Calculations on the (010) facet of PBr5 (phosphorus pentabromide) (Pbcm, no. 57) (8.8 Å thick layer) with MS0 yield an ionization potential of 6.39 eV.